Computed values

DFT-r2SCAN predicts that MgCdSi2P4 in I-4 has a Raman shift of the strongest line of 189 cm⁻¹, an area % of the strongest Raman peak of 43, a scattering efficiency of the most intense Raman band of 470 ×10⁻⁹ per cm per sr, a combined scattering efficiency of all Raman-active modes of 1100 ×10⁻⁹ per cm per sr and an average electronic contribution to the dielectric constant of 8.64.

DFT-r2SCAN gives hexagonal tungsten carbide a Raman shift of the strongest line of 619 cm⁻¹.